Computed values

HSE06 run on NbIrCu4 (No. 216) finished: B0 = 210 GPa
PET-MAD-S 1.6 (machine-learned potential) run on Li2RaSiSe4 (I-42m) finished: B0 = 41 GPa